r2SCAN+rVV10 run on Li4TaCu3P4 (P-43m), face: (1 0 0) finished: (100) surface energy (lowest-energy termination) = 0.66 J/m2
r²SCAN run on BaAc3Cu2N4 (Amm2), face: (1 0 0) finished: (100) surface energy (lowest-energy termination) = 0.50 J/m2, WF of the (100) termination with the lowest surface energy = 1.54 eV